TaB2 (I4_1/amd, tetragonal) | DFT-r2SCAN | 5d orbital population per Ta atom (occupied states) 4.0 | occupied Ta 5d band centre relative to EF -5.14 eV | 2p orbital population per B atom (occupied states) 2.5 | occupied B 2p band centre relative to EF -6.75 eV
ZnGa4Al7 (P-3m1, trigonal) | DFT-r2SCAN | 3d orbital population per Zn atom (occupied states) 9.9 | occupied Zn 3d band centre relative to EF -7.95 eV | 4s orbital population per Ga atom (occupied states) 1.2 | occupied Ga 4s band centre relative to EF -5.58 eV | 4p orbital population per Ga atom (occupied states) 2.0 | occupied Ga 4p band centre relative to EF -4.62 eV
Sr2FeN2 (C2/m, monoclinic) | DFT-r2SCAN | 3d orbital population per Fe atom (occupied states) 6.4 | DOS-weighted average of E − E_VBM over occupied Fe 3d states -3.02 eV | 2p orbital population per N atom (occupied states) 4.6 | DOS-weighted average of E − E_VBM over occupied N 2p states -2.90 eV
YUSi2O8 (I-4m2, tetragonal) | r2SCAN+U | 4d orbital population per Y atom (occupied states) 1.1 | DOS-weighted average of E − E_VBM over occupied Y 4d states -3.50 eV | 6d orbital population per U atom (occupied states) 1.5 | DOS-weighted average of E − E_VBM over occupied U 6d states -4.21 eV | 5f orbital population per U atom (occupied states) 2.3 | DOS-weighted average of E − E_VBM over occupied U 5f states -1.75 eV